Simulation summary

According to r2SCAN meta-GGA, Sr₂Ni₇ in R3̄m has a magnetisation μ_0M of 0.25 T and a spin polarization of the density of states at the Fermi level of -56 %.

At the r2SCAN+rVV10 level, InSiTe₃ in P3̄1m shows a mean Bader effective charge Q_B of In of 0.89 e, a mean Bader effective charge Q_B of Si of 0.71 e and a mean Bader effective charge Q_B of Te of -0.54 e.

At the r2SCAN meta-GGA level, MgPd₂Ga₄ in P4₂/mnm shows a C_abs/V of a small sphere in water (400–700 nm) of 12 μm²/μm³ and a C_abs/V of a small sphere in water (700–1350 nm) of 3.7 μm²/μm³.

At the r2SCAN meta-GGA level, Y₅Ni₂Zn in I4/mcm shows an Y 4d projected DOS at the Fermi level (states/eV per Y atom) of 1.10, a Ni 3d projected DOS at the Fermi level (states/eV per Ni atom) of 0.33 and a Zn 3d projected DOS at the Fermi level (states/eV per Zn atom) of 0.013.

At the r2SCAN+rVV10 level, Gd2ICl5 in Pm shows a magnetic moment per atom of 1.8 Bohr magnetons per atom.

At the r2SCAN+U level, Rb₂AlPu₃O₁₂ in C2/m shows a principal component of the electric field gradient at the rubidium site of 0.51 ×10²¹ V/m², a η_Q(Rb) of 0.79, a Rb quadrupolar coupling constant C_Q (absolute value) of 1.65 MHz, a highest Rb NQR frequency of 0.904 MHz, a principal component of the electric field gradient at the aluminum site of -1.34 ×10²¹ V/m² and a η_Q(Al) of 0.07.

At the r2SCAN meta-GGA level, Sc6CSe5 in C2/m (remark: metallic, and in good metals electrons carry most of the heat) shows a Pugh's ductility index (B/G) of 1.59, a longitudinal wave velocity of 5.75 km s⁻¹, a shear sound velocity of 3.36 km s⁻¹, an average speed of sound of 3.73 km s⁻¹, a characteristic Debye temperature Θ of 415 K and a minimum lattice thermal conductivity of 0.97 W/(m·K).

At the r2SCAN+U level, Cs₂KU₂O₇ in Cmcm shows a total spin magnetization with SOC of 0.94 μB per formula unit.

At the r2SCAN+rVV10 level, CuMnTe2 in P-4m2 shows a principal component of the electric field gradient at the copper site of -0.24 ×10²¹ V/m², a η_Q(Cu) of 0.00, a Cu quadrupolar coupling constant C_Q (absolute value) of 1.27 MHz, a highest Cu NQR frequency of 0.636 MHz, a principal component of the electric field gradient at the manganese site of -0.57 ×10²¹ V/m² and a η_Q(Mn) of 0.00.

At the r2SCAN meta-GGA level, La₂AuAl₃ in P6₃/mmc shows a C_abs/V of a small sphere in water (400–700 nm) of 14 μm²/μm³ and a C_abs/V of a small sphere in water (700–1350 nm) of 4.7 μm²/μm³.

At the r2SCAN meta-GGA level, Mn₃CoRh₂As₃ in Amm2 shows a per-atom electron population of the occupied Mn(3d) states of 5.5, a centroid of the occupied Mn 3d PDOS (E_F = 0) of -3.35 eV, a per-atom electron population of the occupied Co(3d) states of 8.0, a centroid of the occupied Co 3d PDOS (E_F = 0) of -2.05 eV, a per-atom electron population of the occupied Rh(4d) states of 8.4 and a centroid of the occupied Rh 4d PDOS (E_F = 0) of -3.08 eV.

According to r2SCAN meta-GGA, La₂NiTiS₅ in Cmc2₁ has a spin polarization of the density of states at the Fermi level of -10 %.

At the r2SCAN+U level, Li₂Co(PO₄)F in Pnma shows a ⟨V_Bader⟩(Li) of 3.2 Å3, a ⟨V_Bader⟩(Co) of 9.2 Å3, a ⟨V_Bader⟩(P) of 2.7 Å3, a ⟨V_Bader⟩(O) of 14.6 Å3 and a ⟨V_Bader⟩(F) of 13.3 Å3.

At the r2SCAN meta-GGA level, Ti₄MnRh₃ in P4/mmm shows a shear modulus of 63.4 GPa, a Young's modulus of 172 GPa, a Poisson's coefficient ν of 0.36, a crystal density of 8.09 g/cc, a K of 205 GPa and an A_U of 0.46.

According to r2SCAN meta-GGA, Ta₆CrRu in I4/mmm has a principal component of the electric field gradient at the chromium site of -4.07 ×10²¹ V/m², a η_Q(Cr) of 0.00, a Cr quadrupolar coupling constant C_Q (absolute value) of 14.8 MHz, a highest Cr NQR frequency of 7.38 MHz, a principal component of the electric field gradient at the ruthenium site of -0.71 ×10²¹ V/m² and a η_Q(Ru) of 0.00.

At the r2SCAN meta-GGA level, LaYMgZn in P4mm shows a volume of 27 Å^3/atom.

At the r2SCAN meta-GGA level, LaCo3Ga2 in P6/mmm shows a La 5d projected DOS at the Fermi level (states/eV per La atom) of 0.39, a La 4f projected DOS at the Fermi level (states/eV per La atom) of 0.076, a Co 3d projected DOS at the Fermi level (states/eV per Co atom) of 0.93, a Ga 4s projected DOS at the Fermi level (states/eV per Ga atom) of 0.028 and a Ga 4p projected DOS at the Fermi level (states/eV per Ga atom) of 0.32.

According to r2SCAN+U, CdCo₂F₆ in P3̄1m has a magnetic moment per atom of 0.0 Bohr magnetons per atom.

According to r2SCAN meta-GGA, Nb6Ni16Si7 in Fm-3m (remark: metallic, and in good metals electrons carry most of the heat) has a Pugh's ductility index (B/G) of 1.95, a longitudinal wave velocity of 7.03 km s⁻¹, a shear sound velocity of 3.88 km s⁻¹, an average speed of sound of 4.32 km s⁻¹, a characteristic Debye temperature Θ of 562 K and a minimum lattice thermal conductivity of 1.6 W/(m·K).

According to r2SCAN+rVV10 shifted to the HSE06 gap, C₁₃H₁₃N₃O₂ in P2₁ has a n(0) of 1.72, an electronic part of the relative permittivity (ε_el) of 2.95, an index of refraction n for 589 nm light of 1.76, a zero-frequency electronic birefringence Δn(0) of 0.236, a birefringence at a wavelength of 589 nm of 0.258 and an Abbe number of 26.

According to r2SCAN meta-GGA, Ni₂Pt₂SnSi in P4mm has a volume of 14 Å^3/atom.

According to r2SCAN meta-GGA, RbHg₂F₅ in Cmcm has an energy above the convex hull of 37 meV atom⁻¹, a cohesion energy of 2.69 eV/atom, a crystal density of 6.30 g/cc and a ΔE_f with SOC of -1.913 eV/atom.

At the r2SCAN meta-GGA level, SrTa2O6 in P4/mmm shows an electron DOS effective mass of 0.97 mₑ, an effective density of states for electrons at T = 300 K of 2.4e+19 per cm³, a spacing of the two lowest CBs of 0.08 eV, a hole effective mass of 1.9 mₑ, a valence band DOS mass of 5.5 mₑ and an effective density of states in the valence band at 300 K of 3.2e+20 per cm³.

According to r2SCAN+rVV10, SrY2Se3 in P-3m1 has a density of states at the Fermi level of 0.34 per eV per atom.